{"compound": "Al(110) [Fm-3m] on AgAlO₂(10-10) [P6₃/mmc]", "method": "r2SCAN+rVV10", "remark": "this method failed a lab check: work of separation", "work of separation W_sep [J/m²]": 2.20}
{"compound": "LaVO₄(010) [P2₁/c] on top of GaAs(110) [F-43m]", "method": "r2SCAN+rVV10 with HSE06 band edges", "valence band offset of LaVO₄ with respect to GaAs [eV]": -4.13, "conduction band offset of LaVO₄ with respect to GaAs [eV]": -0.319}